Relaxed structures from a DFT study of these cases:
- Si on Hf's site with added H near the interface of amorphous HfO2 on amorphous InGaZnO4
- Si on Hf's site near the interface of amorphous HfO2 on amorphous InGaZnO4

They can include metastable forms and reference structures, such as a clean host or a free molecule. Learned potentials proposed many of the starting structures, and made any amorphous part.

A periodic cell (Ga20HHf39In20O160SiZn20, charge +1), relaxed in r2SCAN:
261
Lattice="11 0 0 0 11 0 0 0 26.3517" pbc="T T T"
O 7.811 1.043 0.047
O 6.002 8.402 0.098
In 1.677 9.321 0.217
O 5.133 0.087 0.449
O 4.313 5.718 0.434
Ga 0.824 4.337 0.718
O 3.392 8.278 0.672
In 9.468 2.173 0.883
O 10.331 5.598 0.88
Zn 5.204 2.021 0.994
O 0.185 7.968 1.105
O 7.589 9.783 1.526
Zn 6.96 7.537 1.595
O 7.152 5.455 1.685
In 4.806 9.58 1.82
O 0.723 10.307 1.843
In 1.86 1.056 1.912
In 9.671 9.594 1.858
O 0.723 2.851 1.984
O 1.806 5.372 1.984
Zn 7.236 0.603 2.071
O 3.637 2.168 2.2
In 3.604 6.616 2.216
O 6.604 2.438 2.338
Ga 8.961 5.529 2.257
O 8.775 7.484 2.288
Ga 0.629 6.789 2.466
O 9.233 0.862 2.631
O 9.199 3.677 2.65
O 5.332 7.764 2.776
O 3.184 10.463 2.837
Zn 2.936 3.792 2.9
Zn 6.162 4.221 2.876
O 1.96 7.838 3.145
O 5.829 10.878 3.407
O 4.493 4.908 3.464
O 10.44 5.951 3.636
Ga 1.599 9.633 3.585
Zn 4.211 0.958 3.723
Zn 8.126 2.46 3.839
In 0.097 3.871 3.787
O 10.333 9.328 3.924
O 1.231 0.638 4.097
O 7.673 6.005 4.487
In 9.124 7.638 4.507
In 10.204 0.413 4.605
O 1.993 4.016 4.592
In 5.789 7.194 4.732
Ga 6.837 10.403 4.843
O 6.772 3.277 5.038
O 3.674 6.843 4.976
O 7.286 8.67 4.976
O 8.182 0.696 5.22
O 10.214 2.652 5.194
O 3.755 1.756 5.412
O 2.081 9.468 5.452
In 3.652 4.821 5.561
Ga 7.29 4.831 5.857
In 2.039 0.645 6.104
Zn 5.453 2.169 6.092
Ga 3.022 8.049 6.151
O 6.014 0.119 6.347
O 5.667 5.625 6.306
O 9.955 7.569 6.439
O 10.988 10.806 6.521
O 4.78 8.511 6.722
Zn 0.407 8.866 6.762
Ga 10.661 3.093 6.931
Ga 7.792 0.992 7.085
O 0.141 4.812 7.342
O 8.39 4.913 7.335
O 1.851 7.505 7.446
Ga 9.814 6.126 7.522
Ga 4.935 10.167 7.505
O 1.022 1.965 7.638
O 3.314 4.521 7.6
O 6.51 2.256 7.736
Zn 5.646 7.015 7.686
O 3.214 10.807 7.745
O 9.234 2.185 7.756
Zn 1.776 5.667 8.079
O 8.549 10.636 8.083
In 10.448 0.481 8.512
O 7.301 7.294 8.632
In 7.844 3.502 8.911
O 0.676 9.647 8.858
Zn 2.112 2.389 9.116
O 5.859 10.409 9.052
O 4.641 6.489 9.245
O 10.426 6.725 9.221
In 7.688 9.199 9.248
Ga 4.267 4.573 9.272
Ga 2.458 10.077 9.281
Zn 5.616 1.413 9.444
O 3.994 2.695 9.556
Ga 0.028 8.344 10.01
O 3.726 8.966 10.012
O 6.171 4.47 10.061
O 2.559 5.464 10.08
O 9.379 4.013 10.212
O 7.316 1.988 10.335
O 2.127 0.51 10.36
In 6.432 6.612 10.495
Ga 3.27 7.202 10.532
O 10.109 1.025 10.557
O 9.409 9.024 10.568
Ga 9.829 5.715 10.665
O 1.377 2.932 10.865
O 1.489 7.943 11.085
O 6.629 8.788 11.094
Ga 5.051 9.848 11.11
O 5.118 0.685 11.253
O 8.33 6.43 11.445
In 8.269 0.594 11.534
Zn 0.653 0.262 11.609
In 3.424 1.809 11.565
Ga 1.917 4.542 11.629
In 10.389 3.052 11.802
Zn 6.673 3.234 11.771
O 0.232 5.344 11.775
O 4.656 6.742 11.886
O 3.665 3.905 12.076
In 8.754 8.377 12.536
O 0.238 9.79 12.73
O 4.442 9.399 12.802
Ga 4.552 5.228 12.908
O 7.546 1.943 13
Ga 1.059 8.165 13.006
O 10.928 1.51 13.105
O 8.43 10.347 13.137
O 6.272 4.542 13.221
O 2.806 0.931 13.348
Zn 7.976 5.605 13.304
O 9.471 4.375 13.361
O 2.037 6.562 13.438
O 1.328 3.847 13.457
O 10.416 7.301 13.47
Zn 5.648 8.113 13.466
O 7.367 7.411 13.785
Hf 0.082 5.427 14.031
Zn 10.195 10.86 14.017
Zn 3.353 10.207 14.138
Hf 1.509 2.071 14.376
O 4.235 5.43 14.732
O 1.915 8.774 14.749
Hf 7.379 1.473 14.892
O 5.508 2.411 15.163
Hf 2.926 7.005 15.262
O 4.692 8.087 15.255
O 0.795 0.178 15.542
O 9.129 0.782 15.46
Hf 5.777 4.353 15.472
O 7.853 3.447 15.6
H 7.626 7.987 15.689
O 6.237 0.027 15.76
O 2.939 2.544 15.832
O 1.452 5.55 15.78
O 0.388 2.788 15.887
O 9.823 5.531 15.856
O 7.141 5.782 16.091
O 3.757 10.527 16.064
Si 8.467 4.787 16.349
O 7.501 8.527 16.503
Hf 4.498 1.328 16.564
Hf 5.514 9.314 16.628
Hf 1.159 9.509 16.699
Hf 10.471 1.286 16.849
O 10.625 8.061 16.988
O 2.299 7.725 17.133
Hf 1.821 3.364 17.4
O 5.299 4.334 17.391
Hf 0.438 6.21 17.412
O 10.961 4.186 17.775
O 10.42 10.454 17.803
O 8.299 4.631 17.943
O 5.064 7.532 17.879
O 5.829 1.541 18.057
Hf 8.964 8.789 18.087
Hf 6.458 6.145 18.213
O 2.189 10.185 18.237
O 1.008 1.762 18.342
O 9.239 1.901 18.313
O 3.413 2.285 18.303
O 2.076 5.221 18.525
O 4.977 9.991 18.528
O 7.863 10.378 18.617
O 7.978 7.235 19.004
Hf 3.423 8.49 19.018
Hf 5.133 3.219 19.216
Hf 9.727 3.745 19.265
O 10.482 6.117 19.281
Hf 2.48 0.769 19.638
Hf 9.514 0.367 19.688
O 1.556 7.79 19.706
Hf 6.208 0.244 19.768
O 5.671 5.289 19.767
O 9.858 8.883 19.946
O 6.771 2.548 20.203
O 4.487 1.268 20.372
Hf 1.288 5.762 20.352
O 0.424 0.135 20.525
O 8.515 4.802 20.471
O 2.916 9.924 20.572
O 0.36 3.997 20.664
O 4.153 7.582 20.652
O 9.624 2.178 20.754
O 4.024 3.813 20.817
Hf 9.157 6.701 20.841
O 7.988 0.192 20.974
Hf 0.67 9.107 21.047
O 2.175 1.942 21.308
O 5.89 9.891 21.434
Hf 4.543 5.707 21.636
O 0.034 6.998 21.725
Hf 7.479 3.583 21.773
O 7.806 7.802 21.819
Hf 0.307 2.233 21.864
O 2.427 5.917 21.982
Hf 4.035 2.316 22.318
O 6.399 5.202 22.292
Hf 4.088 9.205 22.254
Hf 7.796 9.752 22.405
O 9.986 9.546 22.529
O 1.984 8.677 22.574
O 3.946 0.203 22.821
O 8.846 5.569 22.823
O 6.068 2.436 22.873
O 4.993 7.38 23.088
O 4.049 4.285 23.228
O 8.634 2.868 23.277
O 0.533 0.8 23.425
O 0.334 3.392 23.503
Hf 7.173 6.699 23.547
Hf 1.439 6.954 23.458
O 8.438 0.075 24.013
O 7.182 8.73 24.107
O 3.169 2.09 24.265
Hf 9.615 4.407 24.35
Hf 10.324 10.404 24.36
O 6.051 0.283 24.538
O 3.869 9.258 24.503
Hf 7.212 1.992 24.582
O 0.004 6.014 24.583
O 2.868 6.354 24.701
Hf 4.053 0.233 24.858
O 5.821 5.833 24.882
O 0.539 8.614 24.869
Hf 1.129 2.048 24.99
Hf 3.944 4.347 25.196
O 8.424 6.322 25.239
Hf 4.51 7.42 25.325
O 8.17 3.593 25.628
O 5.495 3.038 25.704
Hf 7.213 10.02 25.782
O 10.717 0.788 25.892
O 10.686 3.335 25.919
Hf 10.088 7.265 25.879
O 9.236 9.234 25.897
O 2.2 3.675 25.999
O 2.318 0.392 26.105
Zn 6.837 4.877 26.234

A periodic cell (Ga20HHf39In20O160SiZn20, charge +3), relaxed in r2SCAN:
261
Lattice="11 0 0 0 11 0 0 0 26.3517" pbc="T T T"
O 8.079 1.132 0.035
O 6.205 8.48 0.166
In 1.77 9.365 0.351
O 5.276 0.151 0.521
O 4.436 5.819 0.53
Ga 0.901 4.373 0.705
O 10.366 5.606 0.755
O 3.52 8.372 0.787
Zn 5.269 2.114 1.026
In 9.72 2.108 1.015
O 0.238 7.974 1.121
O 7.773 9.902 1.515
O 7.245 5.481 1.607
Zn 7.002 7.516 1.678
In 9.759 9.521 1.933
In 4.907 9.678 1.931
O 0.767 10.339 1.928
In 1.937 1.079 2.015
O 0.768 2.86 1.974
O 1.854 5.43 1.966
Zn 7.332 0.693 2.072
O 3.696 2.207 2.235
Ga 9.053 5.556 2.175
In 3.668 6.669 2.345
O 8.813 7.501 2.346
O 6.667 2.499 2.373
Ga 0.699 6.831 2.517
O 9.271 3.725 2.619
O 9.27 0.955 2.781
O 5.404 7.832 2.848
Zn 2.993 3.845 2.882
Zn 6.238 4.305 2.864
O 3.232 10.515 2.924
O 2.008 7.907 3.16
O 5.908 10.949 3.432
O 4.547 4.943 3.482
O 10.478 5.973 3.615
Ga 1.623 9.686 3.666
Zn 4.281 1.026 3.775
In 0.108 3.882 3.802
Zn 8.184 2.536 3.887
O 10.358 9.318 3.998
O 1.203 0.704 4.152
O 2.002 4.068 4.544
O 7.606 6.038 4.522
In 9.113 7.618 4.56
In 10.172 0.414 4.684
In 5.772 7.265 4.846
Ga 6.84 10.421 4.904
O 3.65 6.881 4.962
O 7.297 8.695 5.038
O 6.785 3.296 5.068
O 10.133 2.742 5.218
O 8.162 0.685 5.344
O 3.723 1.841 5.422
O 2.07 9.529 5.495
In 3.632 4.851 5.554
Ga 7.225 4.868 5.888
In 1.995 0.74 6.142
Zn 5.44 2.194 6.063
Ga 2.942 8.057 6.157
O 5.921 0.084 6.379
O 5.595 5.642 6.374
O 9.865 7.589 6.525
O 10.939 10.834 6.582
O 4.694 8.5 6.782
Zn 0.32 8.896 6.831
Ga 10.54 3.178 6.963
Ga 7.678 0.957 7.171
O 8.328 4.948 7.356
O 1.737 7.541 7.423
O 0.004 4.86 7.543
Ga 4.787 10.182 7.529
O 0.914 2.051 7.626
O 3.163 4.596 7.561
O 6.385 2.23 7.741
Ga 9.692 6.192 7.661
O 9.141 2.223 7.802
Zn 5.467 6.994 7.814
O 3.085 10.868 7.771
Zn 1.659 5.744 8.177
O 8.408 10.668 8.261
In 10.349 0.535 8.541
In 7.727 3.515 8.848
O 7.079 7.285 8.809
O 0.447 9.669 8.92
Ga 4.267 4.576 9.067
O 5.655 10.436 9.119
Zn 1.879 2.578 9.155
O 4.355 6.48 9.335
Ga 2.227 10.184 9.283
O 10.036 6.83 9.429
In 7.433 9.2 9.361
Zn 5.438 1.508 9.46
O 3.795 2.824 9.559
O 6.059 4.547 9.648
O 3.462 9.023 9.955
Ga 10.696 8.491 10.149
O 2.066 5.713 10.163
O 1.915 0.669 10.304
O 7.179 1.973 10.275
O 10.053 1.125 10.592
O 8.793 4.104 10.589
In 6.152 6.53 10.634
Ga 2.961 7.309 10.552
O 9.086 9.226 10.738
O 1.122 3.155 10.88
Ga 9.396 5.829 10.866
Ga 4.782 9.983 11.012
O 4.878 0.82 11.241
O 1.179 8.099 11.165
O 6.285 8.812 11.217
In 8.204 0.597 11.415
In 3.225 2.003 11.524
Zn 6.869 3.342 11.687
Ga 1.555 4.807 11.725
O 8.01 6.641 11.73
Zn 0.638 0.42 11.767
In 10.206 3.024 11.781
O 4.272 6.893 11.943
O 10.694 5.238 12.015
O 3.213 4.004 12.224
O 6.06 4.888 12.447
In 8.403 8.504 12.735
O 4.008 9.591 12.659
O 10.948 9.899 12.681
Ga 4.31 5.277 12.822
O 7.631 2.072 12.946
Ga 0.758 8.263 13.025
O 8.011 10.514 13.148
O 2.347 1.089 13.179
Zn 5.24 8.274 13.206
O 10.623 1.661 13.279
O 1.689 6.519 13.303
Zn 7.293 5.883 13.643
O 10.116 7.454 13.594
O 0.86 3.951 13.719
Zn 3.068 10.416 14.018
O 8.846 4.707 14.097
O 6.905 7.771 14.117
Zn 10.087 10.839 14.054
Hf 10.773 5.58 14.214
Hf 1.336 2.211 14.515
Hf 7.343 1.008 14.632
O 3.993 5.403 14.639
O 1.683 8.835 14.65
Hf 2.704 7.054 15.052
O 4.438 8.052 15.068
O 6.696 4.778 15.322
O 0.536 0.417 15.445
O 5.62 1.983 15.363
O 6.152 10.477 15.5
O 8.877 0.082 15.564
O 3.001 2.913 15.559
Hf 4.853 3.835 15.625
O 8.453 2.575 15.668
Si 8.23 4.207 15.653
O 1.085 5.986 15.796
O 3.084 10.861 15.89
O 9.698 5.024 16.101
Hf 6.009 8.542 16.18
O 0.547 2.789 16.419
Hf 10.019 1.404 16.623
Hf 1.319 9.893 16.634
Hf 4.82 0.487 16.756
O 7.756 7.842 16.924
O 2.469 7.82 17.038
O 10.772 8.34 17.105
O 7.654 4.316 17.414
Hf 2.286 3.165 17.528
O 4.473 3.996 17.508
O 10.119 5.239 17.476
Hf 0.738 6.673 17.671
O 5.327 7.201 17.722
O 4.994 9.679 17.696
O 10.619 10.808 17.79
H 8.143 3.738 18.03
O 6.082 1.319 18.149
O 3.579 1.69 18.167
Hf 9.07 8.847 18.159
Hf 6.949 6.17 18.271
O 2.301 10.188 18.332
O 9.523 2.186 18.389
O 1.857 4.922 18.435
Hf 3.624 8.355 18.745
O 8.121 10.523 18.67
O 1.229 2.227 18.983
Hf 5.346 3.054 19.199
Hf 10.645 3.775 19.309
O 8.306 7.207 19.306
O 10.882 6 19.451
O 1.614 7.817 19.476
O 6.044 5.075 19.614
Hf 9.971 0.505 19.677
Hf 2.787 0.652 19.778
O 10.082 9.102 19.919
Hf 6.723 0.42 19.954
O 3.804 6.683 20.003
O 8.915 4.578 20.13
O 7.086 2.482 20.176
O 4.804 1.25 20.419
Hf 1.833 5.917 20.423
O 3.65 9.716 20.375
O 0.808 0.079 20.607
O 4.225 3.703 20.744
O 10.099 2.284 20.775
O 0.855 4.137 20.924
Hf 9.482 6.431 20.91
O 8.476 0.272 21.069
Hf 0.75 9.069 21.084
O 6.311 9.915 21.385
O 2.543 1.817 21.498
Hf 4.805 5.567 21.534
Hf 7.959 3.548 21.698
O 0.368 7.026 21.733
O 8.313 7.737 21.94
Hf 0.705 2.308 21.985
O 6.738 5.149 22.167
O 2.733 5.891 22.186
Hf 4.434 9.294 22.267
Hf 4.37 2.298 22.388
O 2.33 8.724 22.429
Hf 8.154 9.704 22.395
O 5.309 7.39 22.497
O 9.174 5.268 22.591
O 10.327 9.522 22.585
O 6.468 2.429 22.807
O 4.309 0.204 22.875
O 9.087 2.735 23.22
O 4.376 4.238 23.213
Hf 7.285 6.725 23.445
O 0.785 0.821 23.515
Hf 1.733 7.054 23.488
O 0.705 3.422 23.626
O 8.672 0.041 24.012
O 7.236 8.783 24.026
O 3.429 2.069 24.344
Hf 9.875 4.399 24.324
Hf 10.583 10.428 24.428
Hf 7.603 1.95 24.483
O 0.258 6.052 24.525
O 4.162 9.213 24.496
O 6.263 0.386 24.641
O 3.122 6.422 24.735
O 5.92 6.014 24.848
O 0.798 8.667 24.902
Hf 4.27 0.213 24.951
O 8.669 6.384 24.951
Hf 1.369 2.036 25.087
Hf 4.051 4.445 25.19
O 8.222 3.732 25.337
Hf 4.665 7.487 25.583
Hf 10.262 7.277 25.782
O 9.393 9.209 25.832
Hf 7.42 10.051 25.784
O 5.556 3.268 25.864
O 10.786 3.285 25.932
O 10.957 0.74 25.98
O 2.334 3.738 26.032
O 2.52 0.365 26.175
Zn 6.867 4.816 26.184

A periodic cell (Ga20HHf39In20O160SiZn20, charge +3), relaxed in r2SCAN:
261
Lattice="11 0 0 0 11 0 0 0 26.3517" pbc="T T T"
O 8.036 1.052 0.046
O 6.206 8.398 0.117
In 1.837 9.297 0.332
O 4.532 5.697 0.433
O 5.3 0.078 0.456
Ga 0.969 4.336 0.717
O 3.584 8.267 0.653
O 10.416 5.55 0.761
Zn 5.308 2.028 1.001
In 9.648 2.151 0.959
O 0.306 7.914 1.128
O 7.756 9.826 1.523
Zn 7.039 7.484 1.643
O 7.264 5.441 1.68
In 4.933 9.598 1.849
In 9.781 9.496 1.891
O 0.8 10.287 1.888
In 1.942 1.048 1.954
O 0.827 2.852 1.989
O 1.919 5.401 1.963
Zn 7.354 0.625 2.094
O 3.726 2.165 2.188
Ga 9.094 5.524 2.171
In 3.741 6.601 2.182
O 6.696 2.454 2.338
O 8.857 7.461 2.311
Ga 0.772 6.8 2.543
O 9.299 3.69 2.616
O 9.296 0.927 2.733
O 5.421 7.775 2.804
O 3.261 10.474 2.833
Zn 3.029 3.785 2.898
Zn 6.267 4.239 2.931
O 2.104 7.883 3.117
O 5.911 10.887 3.405
O 4.562 4.93 3.472
O 10.526 5.942 3.614
Ga 1.688 9.653 3.62
Zn 4.291 0.963 3.723
In 0.14 3.845 3.792
Zn 8.225 2.491 3.877
O 10.359 9.284 3.966
O 1.232 0.662 4.109
O 7.627 6.017 4.522
In 9.122 7.597 4.536
In 10.197 0.37 4.637
O 2.029 4.012 4.557
In 5.773 7.217 4.8
Ga 6.846 10.381 4.882
O 6.8 3.287 5.02
O 3.667 6.87 5.003
O 7.293 8.654 5.022
O 10.153 2.709 5.203
O 8.178 0.653 5.307
O 3.752 1.773 5.379
In 3.632 4.853 5.549
O 2.104 9.516 5.461
Ga 7.242 4.847 5.88
Zn 5.457 2.17 6.023
In 2.009 0.714 6.105
Ga 2.964 8.059 6.173
O 5.948 0.06 6.367
O 5.608 5.602 6.372
O 9.876 7.569 6.508
O 10.955 10.809 6.549
O 4.702 8.5 6.809
Zn 0.325 8.876 6.809
Ga 10.56 3.165 6.944
Ga 7.689 0.932 7.138
O 8.36 4.922 7.333
O 1.741 7.546 7.427
O 0.022 4.844 7.546
Ga 4.796 10.188 7.523
O 0.928 2.028 7.608
O 3.156 4.573 7.559
O 6.403 2.217 7.707
Ga 9.709 6.179 7.653
O 9.158 2.203 7.777
Zn 5.474 6.976 7.794
O 3.089 10.867 7.759
Zn 1.671 5.746 8.18
O 8.417 10.656 8.246
In 10.363 0.521 8.505
In 7.751 3.495 8.818
O 7.091 7.271 8.784
O 0.446 9.665 8.911
Ga 4.307 4.558 9.024
Zn 1.91 2.585 9.115
O 5.66 10.452 9.116
O 4.354 6.456 9.331
In 7.428 9.187 9.337
Ga 2.228 10.18 9.266
Zn 5.453 1.513 9.45
O 10.04 6.827 9.429
O 3.816 2.818 9.552
O 6.091 4.542 9.58
O 3.462 9.025 9.947
Ga 10.685 8.495 10.142
O 2.024 5.752 10.171
O 1.923 0.657 10.305
O 7.196 1.969 10.266
Ga 2.959 7.318 10.55
O 10.07 1.106 10.572
O 8.803 4.099 10.571
In 6.157 6.525 10.611
O 9.068 9.237 10.73
O 1.144 3.163 10.844
Ga 9.41 5.821 10.87
Ga 4.79 9.989 10.996
O 4.897 0.833 11.244
O 1.165 8.135 11.178
O 6.267 8.779 11.177
In 8.222 0.577 11.38
In 3.224 1.997 11.514
In 10.232 3 11.723
Zn 6.897 3.358 11.663
Ga 1.552 4.812 11.717
O 8.024 6.643 11.721
Zn 0.649 0.378 11.759
O 4.24 6.916 11.945
O 10.684 5.202 12.041
O 3.203 4 12.225
O 6.041 4.928 12.332
In 8.415 8.493 12.743
O 4.042 9.621 12.654
O 10.865 9.891 12.676
Ga 4.298 5.291 12.793
O 7.678 2.116 12.944
Ga 0.729 8.263 13.028
O 7.873 10.501 13.099
O 2.341 1.065 13.167
Zn 5.256 8.283 13.187
O 10.626 1.672 13.259
O 1.667 6.516 13.317
Zn 7.237 5.886 13.605
O 10.115 7.445 13.623
O 0.867 3.93 13.748
Zn 3.079 10.401 14.021
Zn 10.074 10.889 14.038
O 6.904 7.775 14.115
O 8.825 4.86 14.234
Hf 10.819 5.566 14.258
Hf 7.21 0.97 14.522
Hf 1.336 2.18 14.517
O 3.968 5.431 14.606
O 1.68 8.841 14.618
O 4.426 8.096 15.039
O 6.606 4.628 15.123
Hf 2.712 7.081 15.051
O 5.536 1.971 15.301
O 0.505 0.348 15.427
O 8.815 0.289 15.474
O 6.08 10.507 15.495
O 2.954 2.926 15.578
Hf 4.801 3.854 15.592
Si 8.163 4.457 15.763
O 1.153 5.97 15.833
O 3.068 10.85 15.897
O 8.2 2.71 15.996
O 9.898 4.777 16.128
Hf 5.934 8.604 16.221
O 0.557 2.693 16.417
Hf 1.326 9.84 16.638
Hf 10.062 1.345 16.666
Hf 4.762 0.579 16.76
H 7.673 2.541 16.809
O 2.459 7.896 17.039
O 7.679 7.988 16.983
O 10.774 8.278 17.143
O 7.682 4.964 17.259
O 4.495 4.011 17.489
O 10.365 4.996 17.473
Hf 2.237 3.236 17.551
Hf 0.818 6.651 17.715
O 5.199 7.297 17.702
O 5.004 9.818 17.787
O 10.574 10.762 17.781
O 6.086 1.45 18.104
O 3.497 1.733 18.143
Hf 9.083 8.851 18.183
O 9.46 2.093 18.412
Hf 6.859 6.333 18.366
O 2.226 10.225 18.351
O 2.068 5.05 18.521
O 8.094 10.533 18.698
Hf 3.659 8.488 18.835
O 1.151 2.351 18.999
Hf 5.313 3.145 19.232
Hf 10.396 3.731 19.324
O 8.36 7.267 19.334
O 10.834 5.991 19.45
O 5.944 5.13 19.644
O 1.758 7.695 19.552
Hf 9.884 0.452 19.727
Hf 2.706 0.734 19.788
Hf 6.654 0.437 19.944
O 10.136 9.167 19.92
O 7.027 2.492 20.222
O 8.806 4.615 20.203
O 4.745 1.325 20.386
O 4.421 7.44 20.419
O 3.445 9.894 20.432
Hf 1.673 5.752 20.484
O 0.747 0.148 20.654
O 4.142 3.823 20.748
O 9.951 2.253 20.833
O 0.648 4.115 20.962
Hf 9.458 6.434 20.96
O 8.38 0.266 21.093
Hf 0.805 9.093 21.099
O 6.256 9.888 21.368
O 2.478 1.908 21.488
Hf 4.849 5.685 21.554
Hf 7.895 3.526 21.764
O 0.343 7.015 21.751
O 8.273 7.736 21.939
Hf 0.614 2.23 21.994
O 2.778 6.001 22.08
O 6.723 5.18 22.17
Hf 4.403 9.209 22.196
Hf 4.316 2.33 22.37
Hf 8.124 9.702 22.426
O 2.294 8.719 22.476
O 10.322 9.517 22.571
O 9.125 5.292 22.678
O 4.257 0.175 22.808
O 6.392 2.454 22.835
O 5.284 7.344 22.941
O 4.344 4.265 23.204
O 8.948 2.774 23.35
O 0.776 0.778 23.509
Hf 7.366 6.674 23.51
Hf 1.726 7.041 23.514
O 0.64 3.369 23.616
O 8.675 10.994 24.036
O 7.316 8.727 24.073
O 3.434 2.067 24.31
Hf 9.859 4.371 24.416
O 4.143 9.203 24.439
Hf 10.563 10.399 24.447
O 0.267 6.013 24.532
O 6.264 0.32 24.574
Hf 7.441 2.013 24.609
O 3.122 6.342 24.721
Hf 4.267 0.178 24.869
O 6.033 5.845 24.863
O 0.806 8.613 24.896
O 8.7 6.311 25.045
Hf 1.37 2.005 25.077
Hf 4.11 4.356 25.181
Hf 4.758 7.426 25.339
O 8.332 3.645 25.616
O 5.683 3.079 25.732
Hf 10.305 7.242 25.822
Hf 7.414 10.018 25.784
O 10.86 3.261 25.948
O 9.426 9.179 25.887
O 10.941 0.738 25.973
O 2.384 3.679 26.029
O 2.522 0.329 26.122
Zn 6.885 4.774 26.278
